Computed values

compound & symmetry & system & measured & functional & remark & result \\
\hline
(1 0 0)-oriented HfGeO$_{4}$ surface & I-4m2 & thickness t = 7.7 Å & - & HSE06@PBE & - & E$_{vac}$ − E$_{VBM}$ 8.0 eV \\
(11-20)-oriented Al$_{2}$NP surface & R-3m & thickness t = 6.3 Å & - & LDA & - & density of states within about 0.2 eV of the Fermi energy 0.146 states/eV per atom \\
In$_{9}$Ga$_{3}$Se$_{9}$Te$_{2}$S & P31m & - & - & PBE+D3(BJ) & doubtful: the gap is so narrow that the bands may be inverted & harmonic mean of the directional hole effective masses 0.111 m0 \\
beta-Si$_{3}$N$_{4}$ & - & neutral vacant Si site, N-rich case, periodic cell with 28 atoms & - & MACE-MPA-0 (machine-learned potential) & - & formation enthalpy 8.9 eV \\
ZrN & P6$_{3}$/mmc & - & - & WC & doubtful & ⟨v$_{F}$⟩ 4.717 10⁵ m/s \\
WMoTe$_{4}$ & P2$_{1}$/m & neutral Mo antisite on the Te site (site 1 of 4), 24-atom host supercell & - & rVV10 & - & mean radial shift ⟨Δr⟩ of the defect's first neighbours (negative if inward) -0.167 Å; maximum atomic displacement in the host lattice 0.471 Å \\
CdZn$_{3}$S$_{2}$Se$_{2}$ & P3m1 & - & - & r²SCAN & doubtful: it includes the strain energy of another functional's geometry & heat of formation -0.8 eV atom⁻¹ \\
BPS3O & P1 & - & - & PBEsol & - & incompressibility 44 GPa \\
HfZrPtS$_{6}$ & - & sheet & - & vdW-DF2 & - & E$_{vac}$ − E$_{VBM}$ 6.5 eV \\
(10-10)-oriented Ti$_{2}$CrN$_{3}$ surface & P-3m1 & thickness t = 7.7 Å & - & LDA & - & work function 3.6 eV \\
(10-10)-oriented LiCd surface & R-3m & thickness t = 6.1 Å & - & PBEsol & - & average nearest-neighbour interatomic distance 2.902 Å; slab thickness between the outermost nuclei 5.170 Å; minimum nearest-neighbour distance 2.859 Å \\
tetragonal FeTe & P4/nmm & - & ordered moment 2 μB (for Fe, approximate, slightly off-stoichiometric) & LDA & - & density of states within about 0.2 eV of the Fermi energy 0.669 states/eV per atom; ⟨v$_{F}$⟩ 3.264 10⁵ m/s; electron spin polarization in an energy window around E$_{F}$ 28.80 %; maximum spin magnetic moment on a single atom 2.354 μB \\
(1 1 0)-oriented rocksalt TaC surface & - & thickness t = 7.9 Å & TaC (phase not stated): mean surface energy 1.29 J/m² (1373 K) & PBE & doubtful: it includes the strain energy of another functional's geometry & E$_{surf}$ 3.3 J/m^2 \\
GeSi3C3Sn & P3m1 & neutral C vacancy (site 1 of 3), under -1.5% of biaxial strain in the (0001) plane (on the ordered crystal's own axes), 32-atom cell & - & PBEsol & - & mean radial shift ⟨Δr⟩ of the defect's first neighbours (negative if inward) -0.272 Å; maximum atomic displacement in the host lattice 1.273 Å \\
Ta$_{3}$NbSi$_{4}$C$_{8}$ & I-4m2 & neutral vacant Si site, 32-atom host supercell & - & WC & - & density of states within about 0.4 eV of the Fermi energy 0.358 states/eV per atom \\
GeSe2 & I-42d & neutral Ge vacancy, 24-atom cell & undoped GeSe2 (amorphous): optical gap 2.2 eV (optical absorption) & HSE06@PBE & - & calculated largest E$_{g}$ near the Fermi energy 2.083 eV; calculated ε(lowest unoccupied) − ε(highest occupied) 2.083 eV \\
B2 CoFe & - & substitutional Cr on the Fe site, on 1 of 16 sublattice sites & - & r²SCAN & - & density of states within about 0.4 eV of the Fermi energy 0.367 states/eV per atom; electron spin polarization in an energy window around E$_{F}$ -10.65 %; net spin magnetisation per cell 75.14 μB; maximum spin magnetic moment on a single atom 3.044 μB \\
(1 1 0)-oriented MnCuZn$_{2}$ surface & P4/mmm & thickness t = 7.7 Å & - & LDA & - & work function 4.1 eV \\
B20 CoGe & P2$_{1}$3 & - & - & PBE & - & heat of formation -0.2 eV atom⁻¹ \\
HfTiSiGe & Pm & substitutional As on the Ge site (9-fold site), 25% As doping & - & PBE & - & density of states within about 0.4 eV of the Fermi energy 0.384 states/eV per atom \\
SnSi$_{5}$N$_{8}$ & Pm & neutral Sn self-interstitial, 28-atom supercell, referenced to the pure elements & - & PBEsol & - & formation enthalpy 3.9 eV \\
(11-20)-oriented PbSnSSe surface & R3m & thickness t = 8.5 Å & - & PBE & - & average nearest-neighbour interatomic distance 2.717 Å; slab thickness between the outermost nuclei 6.651 Å; minimum nearest-neighbour distance 2.638 Å \\
(11-20)-oriented wurtzite AlSb surface & - & thickness t = 10.9 Å & AlSb (zincblende, F-43m): electron affinity 3.65 eV & PBEsol+D3(BJ) & - & EA 4.0 eV \\
(1 1 0)-oriented KRbAu$_{2}$ surface & Fm-3m & thickness t = 11.6 Å & - & PBE+D3 & - & E$_{vac}$ − E$_{VBM}$ 2.1 eV \\
(0001)-oriented MoAlSi surface & P3$_{2}$12 & thickness t = 8.8 Å & - & LDA & - & work function 4.4 eV \\
2H-WTe$_{2}$ & P6$_{3}$/mmc & sheet, 4L & - & rev-vdW-DF2 & - & E$_{vac}$ − E$_{VBM}$ 4.8 eV \\
CoAl2 & P-3m1 & - & - & r²SCAN & - & total magnetic moment per atom 0.3 μB/atom \\
InGaNAs & P3m1 & (11-20) surface, 3.7 Å film & - & PBE & - & E$_{surf}$ -0.1 J/m^2 \\
(0 0 1)-oriented YNbO$_{4}$ surface & P2/c & thickness t = 5.3 Å & - & PW91 & - & E$_{vac}$ − E$_{VBM}$ 7.1 eV \\
half-Heusler LuPtBi & F-43m & neutral vacant Lu site, 24-atom supercell, referenced to the pure elements & - & PBE & doubtful: it includes the strain energy of another functional's geometry & formation enthalpy 3.3 eV \\
(1 1 0)-oriented InP surface & - & thickness t = 12.5 Å & ionisation energy 5.69 eV ((110) face, photothreshold) & HSE06@PBE & - & E$_{vac}$ − E$_{VBM}$ 5.6 eV \\
CuAlTe2 & I-42d & (110) surface, 10.8 Å film & bulk CuAlTe2 (I-42d): band gap 2.06 eV (approximate) & HSE06 & - & calculated VBM–CBM gap 1.7 eV \\